First-principles data

compound & system & method & remark & mean anion displacement between the two polarization states, relative to the cations [Å] & average dynamical charge per anion along the switching path [e] \\
\hline
Ca-doped polar orthorhombic ZrO₂ (Pca2₁) with Ca on 3.12% of cation sites and charge-compensating vacancies on 1.56% of O sites & ε = +1% (biaxial), (111) film, Zr₃₁CaO₆₃ SQS supercell, uniform P reversal, spacer and polar layers trading places & r2SCAN+rVV10 & - & 0.521 & -1.97 \\
Ce-alloyed polar Pca2₁ ZrO₂ with Ce on 6.25% of cation sites & (111) film, +2% biaxial strain, Zr₃₀Ce₂O₆₄ SQS cell, homogeneous polarization switching via the tetragonal phase & r2SCAN+rVV10 & the tetragonal structure is distorted & 0.504 & -1.95 \\
La-doped polar orthorhombic Hf₀.₅Zr₀.₅O₂ (Pca2₁) with La on 6.25% of cation sites and charge-compensating vacancies on 1.56% of O sites & (001) film, 0% biaxial strain, Hf₁₅Zr₁₅La₂O₆₃ SQS cell, homogeneous polarization switching via Pbcm with O crossing the cation planes & r2SCAN+rVV10 & - & 0.699 & -2.03 \\
ZrO₂ in the polar orthorhombic Pca2_1 structure with Ta replacing 12.5% of the cations and 3.12% of the cation sites left empty for charge compensation & zero stress, single Zr₂₇Ta₄O₆₄ SQS, homogeneous polarization switching via Pbcm, O ions crossing the cation planes & r2SCAN+rVV10 & - & 0.681 & -2.04 \\
wurtzite Al0.67Sc0.33N with Lu on 8.33% of the cation sites & stress-free, one quasi-random Al28Sc16Lu4N48 cell, uniform polarization reversal through the layered hexagonal structure & r2SCAN+rVV10 & - & 0.998 & -3.04 \\
Ga-doped polar orthorhombic Hf₀.₅Zr₀.₅O₂ (Pca2₁) with Ga on 6.25% of cation sites and charge-compensating vacancies on 1.56% of O sites & (001) film, +1% biaxial strain, Hf₁₅Zr₁₅Ga₂O₆₃ SQS cell, homogeneous polarization switching via the tetragonal phase & r2SCAN+rVV10 & the tetragonal structure is distorted & 0.459 & -1.92 \\
Pca2₁ ZrO₂ with Y on 6.25% and Nb on 6.25% of the cation sites & (001) film, 0% biaxial strain, Zr₂₈Y₂Nb₂O₆₄ SQS cell, homogeneous polarization switching via Pbcm with O crossing the cation planes & r2SCAN+rVV10 & - & 0.704 & -2.02 \\
Ta/N co-substituted polar orthorhombic HfO₂, Ta at 12.5% of the cation sublattice and N at 6.25% of the anion sublattice & σ = 0, one Hf₂₈Ta₄O₆₀N₄ SQS supercell, coherent polarization reversal with polar/spacer layer exchange & r2SCAN+rVV10 & - & 0.575 & -2.02 \\